- Ti on Ir's site in amorphous Ir45Ta55, mean over sites: PBEsol on r2SCAN geometries (remark: not checked against measurements; a learned potential made the glass; only 1 site gave a value; sites were chosen for an easy hop of the host's atom) binding energy to a neighbouring Ir vacancy (positive if they attract) -0.25 eV